DFT results

* amorphous InGaZnO4 (cooled at 3 K/ps), O atom (bonded to 1 In, 1 Ga and 1 Zn; 2.47 Å from the defect) at an O vacancy holding one H (charge -1; as H on metal; the missing O was bonded to 1 In, 1 Ga and 2 Zn; nearest metals Ga at 1.7 Å, Zn at 1.9 Å, In at 2.4 Å, Zn at 2.5 Å and Ga at 3.5 Å): r2SCAN (remark: such values missed their lab check; a learned potential made the glass; it may ionize in a larger cell; metals trap two of the electrons, and in HSE06 such forms are almost never as stable as charge +1) C_Q (e²qQ/h) of ¹⁷O 5.60 MHz, ηQ 0.37